cubic Cu7 Ge1 (Fm-3m, cubic) was studied in LDA, where its bulk modulus equals 178 GPa.

Within PBEsol, tetragonal In1 Ti2 V1 (P4/mmm, tetragonal) is found to have a bulk modulus of 126 GPa.

Within r2SCAN, triclinic Mo8 O48 Sc15 Zr1 (P1, triclinic) is found to have a bulk modulus of 185 GPa.

BeCdSi2P4 (I-4) was studied in r2SCAN, where its bulk modulus equals 90 GPa.

hexagonal Br1 Na1 (P63/mmc, hexagonal) was studied in r2SCAN, where its bulk modulus equals 17 GPa. Experiment gives Br1 Na1 (rocksalt, Fm-3m) a bulk modulus of 19.9 GPa (293 K).

Within r2SCAN, orthorhombic Ba1 O3 Zn2 (Immm, orthorhombic) is found to have a bulk modulus of 128 GPa.

Within r2SCAN, trigonal In3 La9 Ni2 (P-3m1, trigonal) is found to have a bulk modulus of 35 GPa.

Within r2SCAN+rVV10, CuAlP2S6 (R3) is found to have a bulk modulus of 37 GPa.

rhombohedral In2 N3 Ti5 (R-3m, rhombohedral) was studied in PBEsol, where its bulk modulus equals 167 GPa.

Within r2SCAN+rVV10, rhombohedral Al4 Hg1 P4 Se1 (R3m, rhombohedral) is found to have a bulk modulus of 84 GPa.

monoclinic Be1 O3 Zn2 (Cc, monoclinic) was studied in r2SCAN+rVV10, where its bulk modulus equals 172 GPa.

tetragonal Fe1 Ir2 U1 (P4/mmm, tetragonal) was studied in r2SCAN, where its bulk modulus equals 204 GPa.

Within r2SCAN+U, Hf2MoO6 (P-1) is found to have a bulk modulus of 239 GPa.

rhombohedral O9 Sc4 Sr3 (R3, rhombohedral) was studied in PBEsol, where its bulk modulus equals 132 GPa.

orthorhombic Au1 Bi1 K2 (Cmcm, orthorhombic) was studied in r2SCAN, where its bulk modulus equals 17 GPa.

orthorhombic Ba1 Hg1 Se2 (Pmc21, orthorhombic) was studied in r2SCAN+rVV10, where its bulk modulus equals 37 GPa.